First-principles data

[harmonic transition-state theory on optB88-vdW//rev-vdW-DF2] SiH2Cl2(ads) → SiHCl2(ads) + H(ads) on Si-terminated CoSi2(111), CO-precovered at 3.6 nm⁻², 1.12 nm² surface supercell (remark: the same calculation in rev-vdW-DF2 missed its lab check on clean surfaces' barriers): log10 of the forward rate coefficient in s⁻¹ at 200 °C = 2.9, log10 of the forward rate coefficient in s⁻¹ at 300 °C = 4.5, log10 of the forward rate coefficient in s⁻¹ at 400 °C = 5.6, log10 of the site-normalized backward rate constant in s⁻¹ at unit coverages, 300 °C = 2.6, log10 of the unblocked reaction probability per gas-surface encounter at 300 °C (no blocking by the layer) = -6.6
[ωB97X-D3(BJ)] the gas-phase insertion AlH(CH3)2 + GeH2 → AlH(GeH2CH3)(CH3): Hirshfeld charge at the Al center of the product = 0.46 e, Hirshfeld charge at the Ge center of the product = 0.12 e
[harmonic transition-state theory on rev-vdW-DF2] CHCCHCO* → CHCCH* + CO* on Al/Ru-terminated RuAl(110) (remark: this method missed its lab check on barriers): log10 of the forward rate coefficient in s⁻¹ at 200 °C = 6.3, log10 of the forward rate coefficient in s⁻¹ at 300 °C = 7.6, log10 of the forward rate coefficient in s⁻¹ at 400 °C = 8.5, log10 of the site-normalized backward rate constant in s⁻¹ at unit coverages, 300 °C = 3.9, log₁₀ of the surface reaction probability per collision from the gas phase at 300 °C = 0.0
[LAK on r²SCAN geometries] a-In–Ga–Zn–O with cation ratio In:Ga:Zn = 1:4:1, Zn atom (bonded to 4 O; 3.38 Å from the defect) at an O vacancy holding two H (charge 0; as two H on metals; the missing O was bonded to 3 Ga and 1 Zn; nearest metals Ga at 1.7 Å, Ga at 2.0 Å, Ga at 2.4 Å, Zn at 2.7 Å and Ga at 3.5 Å) (remark: such values missed their lab check; a learned potential made the glass): nuclear quadrupole coupling constant C_Q of ⁶⁷Zn = -24.3 MHz